Calculated properties

When Sc3Pd2Ni in P4/mmm is calculated with vdW-DF3-opt1, the density of states within about 0.4 eV of the Fermi energy is 0.712 states/eV per atom. When a neutral native Al interstitial in Mg14CuAl in P-6m2 (supercell of 48 atoms) is calculated with r2SCAN+D3(BJ), the density of states within about 0.4 eV of the Fermi energy is 0.356 states/eV per atom. When a neutral Hf vacancy in HfTaFe4 in F-43m (supercell of 24 atoms) is calculated with GGA-PBEsol, the density of states within about 0.4 eV of the Fermi energy is 1.017 states/eV per atom, the spin polarization ratio near the Fermi energy is -4.17 % and the maximum site-projected spin moment is 1.798 Bohr magnetons. We ran GGA-PBEsol on neutral antisite Mg on the Au sublattice (site 4 of 5) in MgPd3Au12 in P4/mmm (supercell of 32 atoms) and found that its density of states within about 0.4 eV of the Fermi energy is 0.318 states/eV per atom. We ran HSE on a neutral La vacancy in LaMn2BSi2 in P4/mmm (supercell of 24 atoms) and found that its density of states within about 0.4 eV of the Fermi energy is 0.240 states/eV per atom, its spin polarization ratio near the Fermi energy is 7.88 %, its net μ_spin per cell is 21.45 Bohr magnetons and its maximum site-projected spin moment is 2.962 Bohr magnetons. When a neutral S vacancy (3-fold site) in Pt4PdS8 in R-3m (supercell of 26 atoms) is calculated with LDA, the density of states within about 0.4 eV of the Fermi energy is 0.343 states/eV per atom. When a La-for-Ba substitution in ordered Ba0.5Sr0.5 in P63/mmc (1/18 substitution) is calculated with HSE, the density of states within about 0.4 eV of the Fermi energy is 1.283 states/eV per atom. When Nb6CN2 in P312 is calculated with GGA-PBEsol, the density of states within about 0.4 eV of the Fermi energy is 0.365 states/eV per atom. When In4GaAs2N3 in C2/m is calculated with r²SCAN, the density of states within about 0.4 eV of the Fermi energy is 0.194 states/eV per atom. We ran GGA-PBEsol on Li substituting for Cu in Pt4Cu2Al9 in P-1 (1 in 4) and found that its density of states within about 0.4 eV of the Fermi energy is 0.226 states/eV per atom. When a neutral O interstitial defect in WSi4C5 in R3m (supercell of 40 atoms) is calculated with GGA-PBEsol, the density of states within about 0.4 eV of the Fermi energy is 0.158 states/eV per atom. We ran GGA-PBEsol on a Sn-for-Si substitution (site 1 of 2) in Nb3WSi2C6 in P3m1 (1/6 substitution) and found that its density of states within about 0.4 eV of the Fermi energy is 0.429 states/eV per atom.